Calculated properties

crystal; space group; case; functional; remark; result
the aqueous conversion of [Al(C3H7NO2)(OH)(H2O)4]²⁺ (octahedral, singlet, ligand bound by 1 carboxyl O, protonated at amine N) to [Al(C3H6NO2)(H2O)4]²⁺ (octahedral, singlet, ligand bound by 1 amine N and 1 carboxyl O); -; "balanced by liquid water; ligand, in any protonation state: L-alaninate"; r2SCAN-D4/SMD//B3LYP-D4 with no outer waters; not checked against measurements; standard Gibbs free energy change at 25 °C 5.3 kJ mol⁻¹
gaseous Co(iPr-amd); -; name: (N,N'-diisopropylacetamidinato)cobalt; ωB97M-V//ωB97X-D3(BJ); -; "Co 3d weight in the hole orbital created by vertical ionization 94 %; r_rms (ionized orbital, vertical ionization) 1.0 Å"
Si(110) covered with hydrogen except at the reacting site; -; band of the bend of SiH bonded to three Si (6 modes per cell) at the reacting site before the step SiHCl3(g) → SiHCl2* + Cl* (at two bonded surface atoms (bare Si and bare Si)), 1.3 nm² surface cell; r2SCAN+rVV10; -; "intensity-weighted mean harmonic frequency 624 1/cm; harmonic wavenumber ν̃ of the deuterated analogue (D instead of H) 465 1/cm"
a free-standing (001) film of 4 cation layers cut from β (C2/m) Ga2O3; -; indexed on a 12.2 × 3.0 × 5.8 Å cell, bare; r2SCAN+rVV10; "not checked against measurements; it may have no barrier to the lower form; only metastable; the k-mesh can miss a band edge"; "electron affinity from the bulk band edge for the surface with the higher vacuum level 6.54 eV; electron affinity from the bulk CBM at the surface with the lower vacuum level 5.12 eV"
CoH(PF3) adsorbed on the Al/Co-terminated CoAl(110) surface; -; -; optB88-vdW//rev-vdW-DF2; "the same calculation in rev-vdW-DF2 missed its lab check; a ligand is bound by another atom than usual; the program warned about an electronic state; some starts fell apart, so it may be short-lived"; E_f (vs. Co(s), HF(g), PH3(g), H2(g)) -2.46 eV
Pca2₁ HfO2 with 6.25% Bi on cation sites, compensated by vacancies on 1.56% of O sites; -; 0 GPa, Hf30Bi2O63 quasirandom supercell, single configuration; r2SCAN+rVV10; not checked against measurements; "Hill bulk modulus, BH 210 GPa; Hill shear modulus, GH 109 GPa"
Ge-centred dangling bond with Si₂Ge back-bonds near the SiO2/Si0.25Ge0.75(001) interface with Si0.25Ge0.75 at its own relaxed lattice constant; -; 1.4 Å into the Si0.25Ge0.75 from interface 1, total charge 0, reaction: Ge• + HF → Ge-F + H; RPBE; "one path at one site in one model; the released atom ends up bonded, not free; not checked against measurements"; "relative energy of the initial state (zero: separated neutral dangling bond and HF gas molecule) 0.24 eV; apparent activation energy relative to the separated neutral dangling bond and gas-phase HF 1.73 eV; ΔE(∞), reactants and products each at infinite separation 1.67 eV"
surface reaction SiFI_ads → SiI_ads + F_ads on NiSi(111), Ni/Si termination; -; -; optB88-vdW//rev-vdW-DF2; "the same calculation in rev-vdW-DF2 missed its lab check; the surface itself rearranges; an adsorbate has partly split"; activation energy from the adsorbed reactant 0.82 eV
C–La pair (neutral atoms, isolated); -; lowest state found, referenced to the free atoms; scalar-relativistic PBE0; not checked against measurements; pair potential V(r) at r = 1.6 Å -3.198 eV
low-density amorphous structure of InGaZnO4 at 5.24 grams per cubic centimetre; -; 24 Zn atoms, pristine structure from quench run 2; r2SCAN meta-GGA; "such values missed their lab check; a learned potential made the glass"; "average magnitude of the ⁶⁷Zn quadrupole coupling constant C_Q over all Zn atoms 24.8 MHz; average magnitude of C_Q(⁶⁷Zn) for the 17 Zn atoms bonded to 4 O 25.9 MHz; average magnitude of C_Q(⁶⁷Zn) for the 7 Zn atoms bonded to 5 O 22.0 MHz"
HfF3(OH)3²⁻ ion in water solution; -; octahedral coordination, spin singlet; B3LYP-D4/C-PCM with 12 explicit outer waters; -; "mean distance from hafnium to the coordinated fluorine atoms 2.067 Å; average hafnium–hydroxide bond distance 2.093 Å; nHB donated to outer-shell waters 3; number of H-bonds accepted by the solute from the outer waters 10"
OH-terminated amorphous HfO2 (6.7 OH nm⁻²); -; "MoO2Cl2 adsorbed on a full inhibitor layer of acetylacetone (enol) (bound by Hacac + OH* → C5H7O2* + H2O; 3.3 per nm²), surface cell area 1.19 nm²"; r2SCAN+rVV10; "not checked against measurements; one patch of a glass that a learned potential made"; adsorption energy of the intact molecule, negative when bound -0.67 eV
bare α-Al2O3 (0001) substrate; -; "surface Al atom (bonded to 3 O, and to C of the adsorbate; 0.5 Å above the adsorbate-free surface's top heavy atom) beside reacted ZrCp(NMe2)3 (split into C6H18N3Zr (on Al and O) and C5H5 (on Al)), adsorption density 0.73 nm⁻²"; r2SCAN+rVV10; other products may be lower; "shortest Al-O bond distance 1.74 Å; longest Al–O bond 1.77 Å; surface–adsorbate Al–C bond length 2.05 Å"
ScF3(100) at its fivefold site; -; ligand transfer F* + SiCl2(CH3)2 → Cl* + SiFCl(CH3)2, which hands Cl to a top Sc atom (originally bonded to 5 F), 1.62 nm² cell; RPBE//r2SCAN+rVV10; not checked against measurements; "reactant adsorption energy before reaction (negative means binding) 0.05 eV; ΔE_rxn (separated reactants → separated products) -0.09 eV; reaction energy to the adsorbed products, referenced to the separated reactants, excluding desorption -0.07 eV; energy of the desorbed gaseous product relative to its adsorbed state -0.02 eV"
the aqueous cleavage of the Si-N bond of SiH(OH)2-NHSiH3 (a cluster model of silicon nitride) by OH⁻; -; 3 further explicit waters, etchant at 1 mol/L, associative path; r2SCAN-D4/SMD//B3LYP-D4; this method missed its lab check; "ΔG of the reactant complex vs. separated reactants (25 °C) -12.5 kJ mol⁻¹; Gibbs energy change at 25 °C on going from the separated reactants to transition state 1 (Si-O formation accompanied by 2 H transfers) 35.1 kJ mol⁻¹; relative Gibbs energy of intermediate 1 (adduct, 25 °C, separated reactants = 0) 13.6 kJ mol⁻¹; TS2 free energy referenced to the free reactants (H-transfer step, T = 25 °C) 31.2 kJ mol⁻¹; ΔG(separated reactants → adduct Int2) at 25 °C 28.0 kJ mol⁻¹; Gibbs energy ΔG of the post-reactive complex relative to the reactants at infinite separation (25 °C) -46.2 kJ mol⁻¹"
orthorhombic titanium disilicide; Fddd; sulfur in an interstitial position, kick-out configuration with S on the Si site, in equilibrium with 1 bar H2S and 1 bar H2, provided no compound precipitates; r2SCAN+rVV10 on rescaled r2SCAN geometries; not checked against measurements; "log10 of the equilibrium concentration of dissolved S in atoms per host atom at 100 °C -33.1; log10 of the equilibrium concentration of dissolved S in atoms per host atom at 400 °C -19.4; log10 of the equilibrium concentration of dissolved S in atoms per host atom at 800 °C -13.0"